Simulation summary

At the DFT (r2SCAN) level, MgCuGa (space group Cmcm) shows a volume per atom of 15 Å3/atom.
At the rev-vdW-DF2 level, Rb2HfI6 (space group P-3) shows a volume per atom of 41 Å3/atom.
According to DFT-PBE, BaW2P2 (space group I4/mmm) (no spin) has a volume per atom of 21 Å3/atom.
According to DFT (r2SCAN), Ba2ScAlPo5 (space group Cmc21) has a volume per atom of 38 Å3/atom.